| crystal | case | theory | remark | result |
|---|---|---|---|---|
| amorphous In-Zn oxide (In:Zn = 1:2) | Zn atom (bonded to 4 O at 1.96 to 2.02 Å), defect-free, quenched sample 6 | r²SCAN | such values missed their lab check; a learned potential made the glass | ⁶⁷Zn quadrupole coupling constant (C_Q) 27.5 MHz; asymmetry parameter η of the electric field gradient tensor 0.32 |
| amorphous InGaZnO4 (cooled at 3 K/ps) | Zn atom (bonded to 4 O; 3.44 Å from the defect) at an O vacancy with one H 2.2 Å away (charge -1; as H on metal; the missing O was bonded to 2 Ga and 1 Zn; the metals nearest to the vacant site are Ga at 1.6 Å, Ga at 1.6 Å, Zn at 2.1 Å, Ga at 3.2 Å and Zn at 3.4 Å) | HSE06 on r2SCAN geometries | such values missed their lab check; a learned potential made the glass; metals trap two of the electrons, and in HSE06 such forms are almost never as stable as charge +1 | ⁶⁷Zn quadrupole coupling constant (C_Q) -19.1 MHz |
| amorphous Ga-Zn oxide (Ga:Zn = 1:5) | Zn atom (bonded to 4 O; 3.71 Å from the defect) at an O vacancy (charge 0; the missing O was bonded to 1 Ga and 3 Zn; nearest metals Zn at 1.5 Å, Zn at 1.6 Å, Zn at 1.6 Å, Ga at 2.6 Å and Zn at 3.2 Å) | r²SCAN | such values missed their lab check; a learned potential made the glass | ⁶⁷Zn quadrupole coupling constant (C_Q) -9.6 MHz; asymmetry parameter η of the electric field gradient tensor 0.37 |
| amorphous In-Zn-O with In:Zn = 1:5 | Zn atom (bonded to 5 O; to 4 O without the defect; 3.92 Å from the defect) at an O vacancy (charge 0; the missing O was bonded to 4 Zn; nearest metals Zn at 1.6 Å, Zn at 1.8 Å, Zn at 1.8 Å, Zn at 2.2 Å and Zn at 2.7 Å) | HSE06 on r2SCAN geometries | such values missed their lab check; a learned potential made the glass; it may ionize in a larger cell | ⁶⁷Zn quadrupole coupling constant (C_Q) 26.8 MHz |
| amorphous Ga-Zn oxide (Ga:Zn = 1:1) | Zn atom (bonded to 4 O at 1.94 to 2.05 Å), defect-free, quenched sample 8 | HSE06 on r2SCAN geometries | such values missed their lab check; a learned potential made the glass | ⁶⁷Zn quadrupole coupling constant (C_Q) 19.4 MHz |
| amorphous In-Zn-O with In:Zn = 2:1 | Zn atom (bonded to 4 O; 3.93 Å from the defect) at an O vacancy (charge +2; the missing O was bonded to 3 In; nearest metals In at 1.9 Å, In at 2.2 Å, In at 2.5 Å, In at 3.0 Å and In at 3.2 Å) | LAK on r2SCAN geometries | such values missed their lab check; a learned potential made the glass | ⁶⁷Zn quadrupole coupling constant (C_Q) -12.9 MHz |
| amorphous phase of In-Ga-Zn-O with 1:1:4 cation stoichiometry | Zn atom (bonded to 4 O at 1.89 to 2.35 Å), quenched structure 6, no defects | r²SCAN | such values missed their lab check; a learned potential made the glass | ⁶⁷Zn quadrupole coupling constant (C_Q) 34.6 MHz; asymmetry parameter η of the electric field gradient tensor 0.75 |
| amorphous phase of In-Ga-Zn-O with 1:3:6 cation stoichiometry | Zn atom (bonded to 4 O; 3.73 Å from the defect) at an O vacancy holding one H (charge -1; as H on metal; the missing O was bonded to 1 Ga and 2 Zn; nearest metals Ga at 1.8 Å, Zn at 1.9 Å, Zn at 2.5 Å, Ga at 2.9 Å and Zn at 3.4 Å) | LAK on r2SCAN geometries | such values missed their lab check; a learned potential made the glass; it may ionize in a larger cell; metals trap two of the electrons, and in HSE06 such forms are almost never as stable as charge +1 | ⁶⁷Zn quadrupole coupling constant (C_Q) -16.7 MHz |